DFT results

Co3Ge [P4/mmm, no. 123] | r²SCAN | elastic shear modulus 86 GPa | elastic modulus 224 GPa
thallium hexafluorosilicate [Fm-3m, no. 225] | HSE | theoretical band gap 6.0 eV
Mn2TeO6 [Pbcn] | r²SCAN | maximum atomic magnetic moment μ_max 3.16 Bohr magnetons | saturation magnetisation μ_0M_s 0.00 T | magnitude of the spin polarization at the Fermi level 0.00 % | energy advantage of parallel spin alignment over the best alternative arrangement -12.7 meV per magnetic atom
BaPdAl2O5 [C2] | r²SCAN | heat of formation -2.6 eV/atom
ScMg3TiSb4 [Pm, no. 6] | r2SCAN+rVV10 | heat of formation -0.5 eV/atom
MnTaN2 [Cm] | r²SCAN | V/N 10 Å3/atom
Mg3MoN4 [Pmn21] | r²SCAN | compression modulus 128 GPa
molybdenum dinitride [P-6m2, no. 187] | HSE | theoretical band gap 1.2 eV
WNi3P5 [Pmn21, no. 31] | r2SCAN+rVV10 | heat of formation -0.4 eV/atom
SrCa2BiN3 [Cmmm] | r²SCAN | ρ_calc 4.87 g/cm3 | atomization energy per atom 3.97 eV/atom | DOS at EF 0.313 per eV per atom
YPd4Au7 (111) [P-1, no. 2] | r²SCAN | E_vac − EF 4.9 eV
Ga2SiN3 [Cm, no. 8] | r²SCAN | heat of formation -0.7 eV/atom
FeNi2Zn (110) [Fm-3m, no. 225] | r²SCAN | specific surface energy 1.8 J m⁻²
Au4ZrO4 [C2, no. 5] | r²SCAN | V/N 15 Å3/atom
Ca3Ag4Si3 [C2/m, no. 12] | r²SCAN | V/N 20 Å3/atom
AsTe3 [Ia-3d], (310) surface | r2SCAN+rVV10 | E_vac − EF 4.8 eV